{"compound": "Ag1 Pt1 Y1", "system": "thin film exposing the (010) face, slab thickness of about 14 Å, indexed in the ordered cell, Y atoms nearest the surface replaced with Lu", "method": "DFT-HSE06", "WF [eV]": 2.86}
{"compound": "Ta1 Zn8 (100)", "space_group": "No. 139", "system": "film thickness 8.2 Å", "method": "DFT-r2SCAN", "WF [eV]": 4.22}
{"compound": "In2 La1 Pd4 (101)", "space_group": "No. 139", "system": "film thickness 8.7 Å", "method": "r2SCAN+SOC", "WF [eV]": 4.41}
{"compound": "Ni1 Si1 Ta1 (112̄0)", "space_group": "No. 166", "system": "film thickness 5.8 Å", "method": "DFT-HSE06", "WF [eV]": 4.29}
{"compound": "F2 Np1 O2", "space_group": "No. 166", "system": "atomically thin sheet, 2-layer-thick film", "method": "r2SCAN+D3(BJ)", "remark": "doubtful", "WF [eV]": 7.43}
{"compound": "Li1 Se2 Zr1 (101̄0)", "space_group": "No. 164", "system": "film thickness 9.6 Å", "method": "DFT-r2SCAN", "WF [eV]": 4.49}
{"compound": "Ca1 Ge3", "system": "thin film exposing the (101) face, about 13 Å thick, with gallium in place of the outermost germanium", "method": "DFT-r2SCAN", "WF [eV]": 4.13}
{"compound": "Ni2 P2 Ta1", "system": "thin film exposing the (112̄0) face, slab thickness of about 15 Å, indexed in the ordered cell, Ni atoms nearest the surface replaced with Co", "method": "DFT-r2SCAN", "remark": "doubtful", "WF [eV]": 4.62}